{"formula": "hexagonal Ni12Sc2P7", "sg": "P-6, no. 174", "xc": "r2SCAN", "magnetic moment [μB per atom]": 0.00}